Computed values

Q: What does LAK ΔSCF on r2SCAN geometries give for an O atom (bonded to 4 Hf at 2.12 to 2.29 Å; 4.0 Å from the defect's centre; 4.1 Å into the monoclinic HfO2(010) from the electrode's outer plane) at N on O's site (1.5 Å outside the electrode's outer plane) in a stack of monoclinic HfO$_{2}$(010) between tungsten(110) electrodes (remark: atoms' shifts narrowly missed their lab check; one small model of the interface; atoms move off their sites; the shift's zero is unsure by a few tenths of an eV)?
A: The O 1s binding energy shift referenced to the average in defect-free monoclinic HfO$_{2}$(010) at 3–5.5 Å from the metal is 0.48 eV.

Task: estimate the HSE06 ΔSCF on r2SCAN geometries result for an O atom (neighbours Ga at 1.81 Å (which has 4 O), Ga at 1.82 Å (4 O), Zn at 2.03 Å (5 O)) in amorphous phase of In-Ga-Zn-O with 1:4:1 cation stoichiometry (quenched sample no. 3, free of defects) (remark: not checked against measurements; a learned potential made the glass).
Answer: E$_{B}$(O 1s) − ⟨E$_{B}$(O 1s, defect-free film)⟩ 0.18 eV